DFT results

We ran r²SCAN on PaMn2 [I4/mmm] and found that its volume is 18.4 Å³/atom.
We ran a thermal average over PBEsol's bands (fitted to HSE06's, with spin-orbit coupling) on orthorhombic InAl2Sb3 [Imm2, no. 44] (carriers: electrons) and found that its electrons' conductivity mass on HSE06's bands is 0.206 mₑ.
When Pb4La4Ti7O24 [P-3] is calculated with r2SCANh, the calculated band gap is 3.40 eV.
When the (10-11) surface of Ag2Sn [P-3m1] is calculated with r2SCAN+rVV10, the work function is 4.18 eV.